Crystal; Space group; System; Functional; Remark; Result
gamma-titanium aluminide; -; -; PBE; -; average DOS within approximately ±0.4 eV of the Fermi level 0.870 states/eV per atom
lautite (CuAsS); -; Vac_As× defect, 24-atom cell; PBEsol; -; average DOS within approximately ±0.4 eV of the Fermi level 0.291 states/eV per atom
Al3FeCo2Ni2; I4mm; -; PBE; -; "average DOS within approximately ±0.4 eV of the Fermi level 0.579 states/eV per atom; spin polarization near the Fermi level -21.48 %; maximum local spin moment 2.792 μB"
cubic Laves phase HfV₂; -; Y_Hf defect, 1 in 8; r²SCAN+rVV10; -; average DOS within approximately ±0.4 eV of the Fermi level 1.668 states/eV per atom
HfCoNiSi2; I-4m2; Au substituting for Co, 20% Au; PBE; -; "average DOS within approximately ±0.4 eV of the Fermi level 0.553 states/eV per atom; spin polarization near the Fermi level -5.55 %; maximum local spin moment 0.549 μB"
Al (aluminum); -; Vac_Al× defect, 27-atom cell; PBE; doubtful: the k-mesh, or the interpolation on it, may be too coarse; average DOS within approximately ±0.4 eV of the Fermi level 0.364 states/eV per atom
Nb3CN2; P-6m2; neutral C vacancy, 24-atom cell; PBE; -; average DOS within approximately ±0.4 eV of the Fermi level 0.345 states/eV per atom
W2GeSi3; Cmmm; V substituting for W (next to 10 Si), 1 in 8; PBEsol; -; average DOS within approximately ±0.4 eV of the Fermi level 0.207 states/eV per atom
trigonal CoAl₂; P3̄m1; -; PBEsol; -; "average DOS within approximately ±0.4 eV of the Fermi level 0.652 states/eV per atom; spin polarization near the Fermi level -12.08 %; maximum local spin moment 0.479 μB"
trigonal SnSi₂Ge₃; P3m1; Sn_Ge× defect (next to 1 Si and 3 Sn), 24-atom cell; r2SCAN; -; average DOS within approximately ±0.4 eV of the Fermi level 0.084 states/eV per atom
monoclinic HfTi₇Si₈; Pm; Hᵢ× defect, 32-atom cell; PW91; -; average DOS within approximately ±0.4 eV of the Fermi level 0.395 states/eV per atom
monoclinic TiV₃O₈; P2/m; P_O defect (site 3 of 4), 12.5% P; r²SCAN+rVV10; -; "average DOS within approximately ±0.4 eV of the Fermi level 0.326 states/eV per atom; spin polarization near the Fermi level 85.32 %; net μ_spin per cell 4.013 μB; maximum local spin moment 1.630 μB"